Calculated properties

[r2SCAN] InAlGa4As2Sb4 [C2]: largest normal-mode wavenumber at the simulation cell's Brillouin-zone center = 332.5 1/cm, energy of mixing ΔE_mix (reference states: Ga2AlAsSb2 and Ga2InAsSb2, both in space group Imm2) = -0.250 meV/atom
[r²SCAN+D3(BJ)-ATM] Cd2Zn5Se7 [R3m]: hole effective mass (harmonic mean over directions) = 0.399 mₑ
[PBEsol] Rb2SeCl4Br2 [I4/mmm]: elastic tensor component C33 = 20.19 GPa, elastic tensor component C44 = 9.30 GPa, VRH Poisson's ratio = 0.267, longitudinal sound speed in the polycrystalline material = 2.600 km s⁻¹, shear sound speed (polycrystalline) = 1.466 km s⁻¹, θ_D from elastic constants = 157.9 K
[r2SCAN] rhombohedral Al4C3 [R-3m], -1% biaxial strain in the (10-10) plane: E_strained − E_unstrained = 2.795 meV/atom, avg. in-plane stress (+ = tension) = -3.956 GPa
[HSE06] SnZn3SeTe3 [P4/mmm]: enthalpy of formation = -0.28 eV atom⁻¹
[PBEsol] ordered Mg0.25Hg0.5Zn0.25S [P3m1]: atomic volume = 23.1 Å³ per atom
[r²SCAN+D3(BJ)+SOC] Hf-Ir-Ag compound Hf2IrAg [P4/mmm]: atomic volume = 18.0 Å³ per atom
[PBEsol] AlHf4SiC2 [P-6m2]: atomic volume = 15.7 Å³ per atom
[PBEsol] ordered ZnGe0.5Si0.5As2 [I-4]: θ_D from elastic constants = 342.0 K
[r²SCAN+D4] Rb4TeSe [P4/mmm]: total (electronic + ionic) dielectric constant = 5.6
[r2SCAN] Ti [P6/mmm]: ρ_0λ within the basal plane = 18.32 10⁻¹⁶ Ω m², out-of-plane (c-axis) ρλ product = 20.69 10⁻¹⁶ Ω m²
[SCAN+rVV10] ordered Hg0.2Mg0.8S [I-4m2]: hole effective mass (harmonic mean over directions) = 0.845 mₑ